Calculated properties

ZrAlNb2C3 (Cm) by r2SCAN => formation enthalpy -0.45 eV per atom
Sr2IrPdO6 (P-1), neutral vacancy on the Sr sublattice, relative to the pure elements, supercell of 30 atoms by r2SCAN+D3(BJ) (remark: doubtful: it includes the strain energy of another functional's geometry) => E_form 8.31 eV
SrCaNF (R3m), (11-20)-oriented surface, film thickness 9.0 Å by r2SCAN+SOC => surface energy σ 1.13 J/m^2
silicon monotelluride (SiTe) (C2) by rVV10 => cell parameter a 8.826 Å, unit-cell parameter b 4.133 Å, unit-cell parameter c 7.294 Å, theoretical density 4.142 g cm⁻³, mean nearest-neighbour distance 2.488 Å, mean separation ⟨d⟩ between silicon and its 4 closest neighbors 2.489 Å
Sc4TeSe3 (Pmmm), neutral vacancy on the Se sublattice (site 1 of 2), relative to the pure elements, supercell of 32 atoms by r2SCAN+rVV10 => E_form 4.14 eV
orthorhombic perovskite bismuth indate (Pna21), (100)-oriented surface, film thickness 11.9 Å by r2SCAN => electron affinity 3.37 eV
Sr3CaF8 (I4/mmm), neutral Sr vacancy (site 2 of 2), 48-atom cell, from the pure elements by PBEsol => E_form 13.90 eV
Ca2FeIr4Ge3 (P-4m2), neutral Ge interstitial, supercell of 30 atoms by LDA (remark: not the ground state) => electronic density of states near the Fermi level (within about 0.4 eV) 0.530 states/eV per atom, spin polarization near E_F -17.69 %, total spin moment per cell 6.933 μB, largest local magnetic moment (spin contribution) 2.706 μB
ScRhCu4 (F-43m), neutral Sc-on-Rh antisite, supercell of 24 atoms by PBEsol => electronic density of states near the Fermi level (within about 0.4 eV) 0.626 states/eV per atom
PtTeSe4 (P-1) by rVV10 => cell parameter a 3.905 Å, unit-cell parameter c 6.868 Å, theoretical density 7.169 g cm⁻³, mean nearest-neighbour distance 2.654 Å, mean separation ⟨d⟩ between selenium and its 2 closest neighbors 2.676 Å
monoclinic nickel tungstate, Se dopant on an O site (next to 1 Ni and 2 W), 1 of 16 replaced by r2SCAN (remark: not the ground state) => ΔE_sub 5.00 eV
LaCoPdP2 (Cmme), Fe dopant on a Pd site, 1 of 6 replaced by HSE06 => electronic density of states near the Fermi level (within about 0.4 eV) 0.282 states/eV per atom, spin polarization near E_F -2.10 %, total spin moment per cell 3.253 μB, largest local magnetic moment (spin contribution) 3.163 μB
V4N (Pm-3m) by HISS => electronic density of states near the Fermi level (within about 0.4 eV) 0.693 states/eV per atom
Al6PAsSb4 (P1), neutral Al-on-P antisite, relative to the pure elements, supercell of 48 atoms by r2SCAN (remark: doubtful) => E_form 3.43 eV
Zr2ZnN (R-3m), (11-20)-oriented surface, film thickness 4.9 Å by HSE06 => electronic density of states near the Fermi level (within about 0.2 eV) 0.429 states/eV per atom
WMo9 (P4/mmm), (101)-oriented surface, film thickness 9.2 Å by optPBE-vdW => electron work function 4.04 eV
Y6SbP2S3 (C2/m) by MACE-MPA-0 (machine-learned potential) => Hill-averaged shear modulus G_H 48.13 GPa, polycrystalline Young's modulus (Hill) 119.3 GPa, Poisson's ratio (Hill) 0.240
NbVC (C2/m), neutral C vacancy (next to 4 Nb and 2 V), 36-atom cell, from the pure elements by optPBE-vdW (remark: doubtful: it includes the strain energy of another functional's geometry) => E_form 2.43 eV
In3AlAs4 (R-3m), neutral Al-on-In antisite (site 1 of 2), supercell of 32 atoms by LDA => electronic density of states near the Fermi level (within about 0.4 eV) 0.479 states/eV per atom
VIr5 (Cmmm), (010)-oriented surface, film thickness 11.4 Å by HSE06 => theoretical band gap 0.00 eV
kotulskite (PdTe) (P63/mmc), (10-10) surface, 10.8 Å film by r2SCAN => electronic density of states near the Fermi level (within about 0.2 eV) 0.454 states/eV per atom
Ti4PtZn (P4/mmm), (101)-oriented surface, film thickness 8.9 Å by PBEsol => surface energy σ 2.22 J/m^2
V2W3N5 (P-6m2), neutral vanadium-on-W antisite (site 2 of 2), supercell of 40 atoms by HSEsol => electronic density of states near the Fermi level (within about 0.4 eV) 0.331 states/eV per atom
Mo2ReSnS8 (Imm2), W dopant on a Mo site, 1 of 4 replaced by HSE06 => electronic density of states near the Fermi level (within about 0.4 eV) 0.056 states/eV per atom